Simulation summary

Formula; Space group; Theory; Result; measured
Sc₅ZrN₄; P6₃/mmc, No. 194; r²SCAN+rVV10; "density ρ 4.46 g/cm3; signed distance to the hull of all other phases (positive above) 37 meV atom⁻¹; E_coh 6.40 eV/atom; density of states at the Fermi energy 0.39 per eV per atom"; -
Cs₂GaReN₄; I-4, No. 82; r²SCAN+rVV10; "density ρ 6.32 g/cm3; signed distance to the hull of all other phases (positive above) 37 meV atom⁻¹; E_coh 4.51 eV/atom"; -
MgAl2O4; R-3m; r²SCAN; "density ρ 3.26 g/cm3; signed distance to the hull of all other phases (positive above) 169 meV atom⁻¹; E_coh 5.98 eV/atom"; "MgAl2O4 (Fd-3m): cohesive energy 6.101 eV per atom; MgAl2O4 (spinel, Fd-3m): density 3.59 g/cm³ (specific gravity)"
K₂FeGeSi₂O₉; P-1, No. 2; r²SCAN+U; "density ρ 3.46 g/cm3; signed distance to the hull of all other phases (positive above) 54 meV atom⁻¹"; -
Ti₃AlSi₅; Cmcm, No. 63; r²SCAN; "density ρ 3.98 g/cm3; signed distance to the hull of all other phases (positive above) 8 meV atom⁻¹; E_coh 5.10 eV/atom; density of states at the Fermi energy 0.24 per eV per atom"; -
Bi₂Si₄O₁₁; P1, No. 1; r²SCAN; "density ρ 3.82 g/cm3; signed distance to the hull of all other phases (positive above) 87 meV atom⁻¹; E_coh 5.67 eV/atom"; -
AcVO₄; Cmce, No. 64; r²SCAN; "density ρ 5.83 g/cm3; signed distance to the hull of all other phases (positive above) 28 meV atom⁻¹; E_coh 6.53 eV/atom"; -
Li₂PbO₂; C2/c, No. 15; r²SCAN; "density ρ 7.01 g/cm3; signed distance to the hull of all other phases (positive above) 52 meV atom⁻¹; E_coh 3.95 eV/atom"; -
AuGe₇V₁₆O₄₈; P-1, No. 2; r²SCAN+U; "density ρ 5.15 g/cm3; signed distance to the hull of all other phases (positive above) 81 meV atom⁻¹"; -
AgGaGe₂O₆; C2/c, No. 15; r²SCAN; "density ρ 5.91 g/cm3; signed distance to the hull of all other phases (positive above) 51 meV atom⁻¹; E_coh 4.66 eV/atom"; -
LiBa₂Y₂Os₆Si₆; I4/mmm, No. 139; r²SCAN; "density ρ 8.21 g/cm3; E_coh 5.95 eV/atom; density of states at the Fermi energy 0.41 per eV per atom"; -
GeS (germanium(II) sulfide); Pbcn, No. 60; r²SCAN+rVV10; "density ρ 3.90 g/cm3; signed distance to the hull of all other phases (positive above) 62 meV atom⁻¹; E_coh 3.81 eV/atom"; "GeS (Pnma): cohesive energy 3.71 eV per atom (heats of formation); GeS (amorphous): density 3.31 g/cm³ (freshly precipitated powder)"
Ba3Ge2N2; P21/m; r²SCAN+rVV10; "density ρ 5.43 g/cm3; signed distance to the hull of all other phases (positive above) -25 meV atom⁻¹; E_coh 4.29 eV/atom; density of states at the Fermi energy 0.20 per eV per atom"; -
Sr14Ni7O27; Immm; r²SCAN+U; "density ρ 5.47 g/cm3; signed distance to the hull of all other phases (positive above) 29 meV atom⁻¹; density of states at the Fermi energy 0.45 per eV per atom"; -
Ta₈CuAu₃; Pmmm, No. 47; r²SCAN; "density ρ 16.95 g/cm3; signed distance to the hull of all other phases (positive above) 32 meV atom⁻¹; density of states at the Fermi energy 0.56 per eV per atom"; -
Sc₅Pt₉Si₇; P-6, No. 174; r²SCAN; "density ρ 10.80 g/cm3; signed distance to the hull of all other phases (positive above) -24 meV atom⁻¹; E_coh 6.12 eV/atom; density of states at the Fermi energy 0.16 per eV per atom"; -
Ca₃Ga₃Ge₃O₁₄; P321, No. 150; r²SCAN; "density ρ 4.49 g/cm3; signed distance to the hull of all other phases (positive above) 97 meV atom⁻¹; E_coh 5.16 eV/atom; density of states at the Fermi energy 0.32 per eV per atom"; -
Hf₄In₃C₂; P-6m2, No. 187; r²SCAN; "density ρ 10.73 g/cm3; signed distance to the hull of all other phases (positive above) 19 meV atom⁻¹; E_coh 6.03 eV/atom; density of states at the Fermi energy 0.30 per eV per atom"; -
TaSbO4F2; P-1; r²SCAN; "density ρ 6.11 g/cm3; signed distance to the hull of all other phases (positive above) 18 meV atom⁻¹; E_coh 5.45 eV/atom"; -
Sc3TaC3; R3m; r²SCAN+rVV10; "density ρ 5.90 g/cm3; E_coh 7.02 eV/atom; density of states at the Fermi energy 0.227 per eV per atom"; -
Ni2ZnGe; Fm-3m; HSE; "density ρ 8.92 g/cm3; signed distance to the hull of all other phases (positive above) 25 meV atom⁻¹"; -
Tl2Ge6S7; Cm; vdW-DF3-opt2; "density ρ 5.35 g/cm3; signed distance to the hull of all other phases (positive above) 48 meV atom⁻¹"; -
CsInF₃; Fm-3m, No. 225; r²SCAN+rVV10; "density ρ 5.00 g/cm3; signed distance to the hull of all other phases (positive above) 49 meV atom⁻¹; E_coh 3.96 eV/atom"; -
CsThAgPo3; Cmcm; r²SCAN+rVV10; "density ρ 7.85 g/cm3; signed distance to the hull of all other phases (positive above) -40 meV atom⁻¹; E_coh 3.88 eV/atom"; -